First-principles data

compound & symmetry & functional & bulk modulus K [GPa] \\
\hline
Zr$_{4}$AlN$_{2}$ & No. 63 & HISS & 181 \\
MgGa$_{12}$ & No. 204 & DFT (PBEsol) & 58 \\